Q: What does PET-MAD-S 1.6 (machine-learned potential) give for BaCu2PAs (space group I4mm)?
A: The Hill shear modulus is 29.43 GPa, the polycrystalline Young's modulus (Hill) is 76.66 GPa, the elastic modulus C11 is 130.0 GPa, the elastic modulus C12 is 28.02 GPa, the elastic modulus C13 is 53.01 GPa and the elastic modulus C33 is 69.26 GPa.

Task: estimate the PET-OMat-S (machine-learned potential) result for Nb4CN4 (space group I4/m).
Answer: Hill shear modulus 109.2 GPa, polycrystalline Young's modulus (Hill) 281.4 GPa, elastic modulus C11 317.9 GPa, elastic modulus C12 97.31 GPa, elastic modulus C13 182.1 GPa and elastic modulus C33 573.1 GPa

Task: estimate the PET-OMat-S (machine-learned potential) result for ZrWTe8 (space group #89).
Answer: Hill shear modulus 16.72 GPa, polycrystalline Young's modulus (Hill) 41.02 GPa, elastic modulus C11 60.72 GPa, elastic modulus C12 13.28 GPa, elastic modulus C13 3.67 GPa and elastic modulus C33 62.78 GPa

Task: estimate the GFN1-xTB (tight binding) result for zinc-blende Si0.5Ge0.5 (space group #216).
Answer: Hill shear modulus 39.45 GPa, polycrystalline Young's modulus (Hill) 101.0 GPa, ΔH_mix from the Fd-3m end members Si and Ge -50.91 meV per atom, Poisson's ratio from the Hill-averaged bulk and shear moduli 0.280, longitudinal sound speed in the polycrystalline material 5.977 km s⁻¹ and speed of sound (shear waves, polycrystal) 3.304 km s⁻¹

Task: estimate the PBEsol result for CaSnTe2 (space group #123).
Answer: Hill shear modulus 23.84 GPa, polycrystalline Young's modulus (Hill) 60.54 GPa, Poisson's ratio from the Hill-averaged bulk and shear moduli 0.270, longitudinal sound speed in the polycrystalline material 3.719 km s⁻¹, speed of sound (shear waves, polycrystal) 2.089 km s⁻¹ and Debye temperature derived from elastic moduli 219.2 K

Q: What does rigid-ion Morse (force field) give for ordered Mg0.5Zn0.5Sn0.5Ge0.5O3 (space group #146)?
A: The Hill shear modulus is 73.79 GPa, the polycrystalline Young's modulus (Hill) is 192.1 GPa, the elastic modulus C11 is 329.7 GPa, the elastic modulus C12 is 129.2 GPa, the elastic modulus C13 is 78.94 GPa and the elastic modulus C33 is 246.9 GPa.

Q: What does r²SCAN give for Zn2SeTe (space group P-4m2)?
A: The Hill shear modulus is 27.24 GPa, the polycrystalline Young's modulus (Hill) is 70.41 GPa, the elastic modulus C11 is 100.0 GPa, the elastic modulus C12 is 25.21 GPa, the elastic modulus C13 is 44.79 GPa and the elastic modulus C33 is 78.82 GPa.

Task: estimate the PET-OMat-S (machine-learned potential) result for HfZnGa (space group #189).
Answer: Hill shear modulus 52.36 GPa, polycrystalline Young's modulus (Hill) 134.9 GPa, elastic modulus C11 171.8 GPa, elastic modulus C12 60.58 GPa, elastic modulus C13 87.05 GPa and elastic modulus C33 140.9 GPa

Task: estimate the MACE-MPA-0 (machine-learned potential) result for Zr3MoN4 (space group #187).
Answer: Hill shear modulus 121.9 GPa, polycrystalline Young's modulus (Hill) 309.6 GPa, elastic modulus C11 414.3 GPa, elastic modulus C12 145.6 GPa, elastic modulus C13 137.0 GPa and elastic modulus C33 357.0 GPa

Task: estimate the SevenNet-0 (machine-learned potential) result for Na3I2Cl (space group #15).
Answer: Hill shear modulus 8.42 GPa, polycrystalline Young's modulus (Hill) 21.59 GPa, maximum zone-centre phonon frequency ω_max of the modelled cell 164.2 cm^-1, energy relative to the composition-weighted average of NaCl and NaI in their Fm-3m forms 26.04 meV per atom, Poisson's ratio from the Hill-averaged bulk and shear moduli 0.281 and longitudinal sound speed in the polycrystalline material 2.932 km s⁻¹

Task: estimate the PET-OMAD-S (machine-learned potential) result for Mg2CdHg3S6 (space group #8).
Answer: Hill shear modulus 15.82 GPa, polycrystalline Young's modulus (Hill) 43.46 GPa, maximum zone-centre phonon frequency ω_max of the modelled cell 336.8 cm^-1, energy relative to the composition-weighted average of CdHgS2 and MgHgS2 in their R3m forms -0.073 meV per atom, Poisson's ratio from the Hill-averaged bulk and shear moduli 0.374 and longitudinal sound speed in the polycrystalline material 3.796 km s⁻¹

Q: What does PET-OMat-S (machine-learned potential) give for ordered CaBr0.5Cl1.5 (space group #6)?
A: The Hill shear modulus is 12.02 GPa, the polycrystalline Young's modulus (Hill) is 31.84 GPa, the maximum zone-centre phonon frequency ω_max of the modelled cell is 229.5 cm^-1, the Poisson's ratio from the Hill-averaged bulk and shear moduli is 0.325, the longitudinal sound speed in the polycrystalline material is 4.366 km s⁻¹ and the speed of sound (shear waves, polycrystal) is 2.226 km s⁻¹.